Simulation summary

We ran r2SCAN+rVV10 with PBEsol's Born charges and ε∞ on rutile-type TiO2 with 2 substitutional Al on the Ti sublattice and 1 vacancy on the O sublattice per 8-formula-unit cell (lowest arrangement found, (100) film at 0% biaxial strain, space group Cm, the ideal rutile cell's axes, single domain at 0 K and fixed strain) (remark: this method missed its lab check; undoped rutile TiO2 comes out much too soft) and found that its out-of-plane ε_r between E = −1 and +1 MV/cm is 29.5, its P_ind normal to the film (E = 1 MV/cm, stiffer sense) is 2.45 μC cm⁻² and its capacitive energy density at 1 MV/cm (E ⊥ film plane, stiffer bias direction) is 1.21 J/cm³.
We ran r2SCAN+rVV10 with PBEsol's Born charges and ε∞ on RP Sr2TiO4 ((001) film biaxially strained by +1%, I4/mmm structure, indexed on the parent RP cell with a ≤ b, single domain, clamped at constant strain, 0 K) (remark: this method missed its lab check) and found that its out-of-plane ε_r between E = −1 and +1 MV/cm is 18.0, its induced polarization along the film normal at E = 1 MV/cm is 1.50 μC cm⁻² and its electrostatic energy density stored at 1 MV/cm along the film normal is 0.75 J/cm³.
When the perovskite polymorph of SrSnO3 (single-domain P21/m film, (001) orientation, biaxial strain of -2%, a ≤ b in pseudocubic notation, fixed cell at 0 K) is calculated with r2SCAN+rVV10 with PBEsol's Born charges and ε∞ (remark: not checked against measurements), the out-of-plane ε_r between E = −1 and +1 MV/cm is 17.6, the induced polarization along the film normal at E = 1 MV/cm is 1.47 μC cm⁻² and the electrostatic energy density stored at 1 MV/cm along the film normal is 0.73 J/cm³.
We ran r2SCAN+rVV10 with PBEsol's Born charges and ε∞ on calcium- and fluorine-doped TiO2 anatase (1 Ca in place of titanium and 2 F in place of oxygen in 8 formula units) (lowest-energy configuration found, relaxed to zero stress, space group P-42m, parent anatase axes with a ≤ b, single domain at 0 K and constant strain) (remark: this method missed its lab check) and found that its secant permittivity along b between ±1 MV/cm is 43.8, its b-axis polarization induced by an electric field of 1 MV/cm is 3.79 μC cm⁻² and its energy storage density at 1 MV/cm along b is 1.88 J/cm³.
We ran DFT-LDA on the perovskite polymorph of SrHfO3 ((001) film, biaxial ε_∥ = +3%, SG Pnma, pc axes a ≤ b, monodomain, 0 K, const. strain) (remark: not checked against measurements) and found that its out-of-plane ε_r between E = −1 and +1 MV/cm is 25.5, its induced polarization along the film normal at E = 1 MV/cm is 2.17 μC cm⁻² and its electrostatic energy density stored at 1 MV/cm along the film normal is 1.08 J/cm³.
We ran DFT (PBEsol) on a perovskite cell of 8 SrTiO3 units with 1 of its titanium atoms replaced by tin (stress-free, space group R3, pseudocubic axes a ≤ b ≤ c, single domain at 0 K and fixed strain) (remark: the same calculation in r2SCAN+rVV10 missed its lab check; seems to include a switch that may be irreversible; the cell is polar, so this may be a frozen ferroelectric's response; omits the quantum motion that keeps real SrTiO3 non-polar) and found that its differential permittivity along c averaged over fields from −1 to +1 MV/cm is 217, its change in c-axis polarization on applying 1 MV/cm along c with the stiffer polarity is 6.86 μC cm⁻², its electrostatic energy density stored under a c-axis field of 1 MV/cm in the stiffer sense is 3.06 J/cm³, its P_ind (1 MV/cm, c axis, softer polarity) is 31.38 μC cm⁻² and its stored energy density W at E = 1 MV/cm (E ∥ c, softer sense) is 7.90 J/cm³.
We ran DFT (PBEsol) on perovskite SrTiO3:Zn,La (1 Zn_Ti + 2 La_Sr per 4 f.u.) (minimum-energy configuration among those sampled, fully optimized, P1 symmetry, a ≤ b ≤ c in pseudocubic notation, monodomain, clamped-cell response at 0 K) (remark: the same calculation in r2SCAN+rVV10 missed its lab check; the cell is polar, so this may be a frozen ferroelectric's response; omits the quantum motion that keeps real SrTiO3 non-polar) and found that its relative permittivity ε_r in the a direction from the D–E chord between ±1 MV/cm is 110, its polarization change ΔP along a under 1 MV/cm applied in the dielectrically stiffer sense is 8.34 μC cm⁻², its energy storage density (ESD) at 1 MV/cm in the stiffer of the ±a directions is 3.54 J/cm³, its field-induced polarization along a at 1 MV/cm (softer sense) is 11.04 μC cm⁻² and its volumetric energy density on charging to 1 MV cm⁻¹ in the dielectrically softer sense along a is 4.65 J/cm³.
When perovskite SrTiO3:La,Al (1 La_Sr + 1 Al_Ti per 8 f.u.) (one special quasirandom structure, stress-free geometry, space group P1, pseudocubic a ≤ b ≤ c, mechanically clamped single domain at 0 K) is calculated with DFT (PBEsol) (remark: the same calculation in r2SCAN+rVV10 missed its lab check; the cell is polar, so this may be a frozen ferroelectric's response; omits the quantum motion that keeps real SrTiO3 non-polar), the relative permittivity ε_r in the a direction from the D–E chord between ±1 MV/cm is 154, the polarization change ΔP along a under 1 MV/cm applied in the dielectrically stiffer sense is 12.65 μC cm⁻², the energy storage density (ESD) at 1 MV/cm in the stiffer of the ±a directions is 4.93 J/cm³, the field-induced polarization along a at 1 MV/cm (softer sense) is 14.47 μC cm⁻² and the volumetric energy density on charging to 1 MV cm⁻¹ in the dielectrically softer sense along a is 5.27 J/cm³.
When a perovskite SrHfO3 supercell of 8 formula units with 2 Hf replaced by Ta and 1 Sr removed (minimum-energy configuration among those sampled, fully optimized, P1 symmetry, a ≤ b ≤ c in pseudocubic notation, monodomain, clamped-cell response at 0 K) is calculated with DFT (PBEsol) (remark: not checked against measurements; the cell is polar, so this may be a frozen ferroelectric's response), the secant permittivity along b between ±1 MV/cm is 38.7, the induced polarization along b at 1 MV/cm (stiffer sense) is 3.33 μC cm⁻², the ESD at 1 MV/cm along b (stiffer bias polarity) is 1.66 J/cm³, the induced polarization ΔP at E = 1 MV/cm in the more polarizable sense of b is 3.35 μC cm⁻² and the W_st (1 MV/cm, E ∥ b, softer sense) is 1.68 J/cm³.
We ran DFT (PBEsol) on the perovskite polymorph of CaZrO3 (single-domain P21/m film, (001) orientation, biaxial strain of -3%, a ≤ b in pseudocubic notation, fixed cell at 0 K) (remark: not checked against measurements) and found that its out-of-plane ε_r between E = −1 and +1 MV/cm is 48.1, its induced polarization along the film normal at E = 1 MV/cm is 4.17 μC cm⁻² and its electrostatic energy density stored at 1 MV/cm along the film normal is 2.04 J/cm³.
When TiO2 rutile with mixed substitutional and interstitial Be doping (1 Ti-site Be and 1 Be_i per 16 f.u.) (lowest arrangement found, stress-free, space group C2/m, the ideal rutile cell's axes a ≤ b, single domain at 0 K and fixed strain) is calculated with r2SCAN+rVV10 with PBEsol's Born charges and ε∞ (remark: this method missed its lab check; the rutile cell is partly reconstructed; the rutile cell can't hold a distortion that may lower it; undoped rutile TiO2 comes out much too soft), the differential permittivity along c averaged over fields from −1 to +1 MV/cm is 183, the P_ind along c (E = 1 MV/cm) is 16.10 μC cm⁻² and the c-axis energy storage density (ESD) at 1 MV/cm is 7.50 J/cm³.
We ran DFT (PBEsol) on perovskite BaTiO3 with 1 Sc for Ti and 1 Ta for Ti in 8 formula units (lowest arrangement found, stress-free, space group Cm, pseudocubic axes a ≤ b ≤ c, single domain at 0 K and fixed strain) (remark: the same calculation in r2SCAN+rVV10 missed its lab check; seems to include a switch that may be irreversible; the cell is polar, so this may be a frozen ferroelectric's response) and found that its secant permittivity along b between ±1 MV/cm is 124, its induced polarization along b at 1 MV/cm (stiffer sense) is 5.08 μC cm⁻², its ESD at 1 MV/cm along b (stiffer bias polarity) is 2.39 J/cm³, its induced polarization ΔP at E = 1 MV/cm in the more polarizable sense of b is 16.67 μC cm⁻² and its W_st (1 MV/cm, E ∥ b, softer sense) is 5.74 J/cm³.